First-principles data

ordered Sn<sub>0.6</sub>Si<sub>0.1</sub>Ge<sub>0.3</sub> [R3m]
functional: DFT-PBEsol
energy of mixing from Sn3Ge2 and Sn3Si2 in the R3m structure: -0.638 meV/atom

ordered Sn<sub>0.6</sub>Si<sub>0.2</sub>Ge<sub>0.2</sub> [R3m]
functional: DFT-PBEsol
energy of mixing from Sn3Ge2 and Sn3Si2 in the R3m structure: 2.759 meV/atom